Computed values

trigonal scandium sesquiselenide (P3̄1c) / HSE06 / calculated direct gap E_g^dir: 2.07 eV / calculated E_gap with SO coupling: 1.64 eV / calculated smallest direct gap including spin–orbit coupling (SOC): 1.92 eV [experiment: Sc2Se3 (Fddd): band gap = 2.13 eV]
Ba2Cu3O5 (Cmmm) / HSE06 / calculated direct gap E_g^dir: 2.97 eV
monoclinic cesium actinium titanium oxide (CsAcTiO₄) (P2₁/m) / r²SCAN / calculated direct gap E_g^dir: 4.86 eV / calculated E_gap with SO coupling: 4.69 eV
MgHg4Se5 (P3m1) / HSE06 / calculated direct gap E_g^dir: 0.22 eV / calculated E_gap with SO coupling: 0.11 eV / calculated smallest direct gap including spin–orbit coupling (SOC): 0.11 eV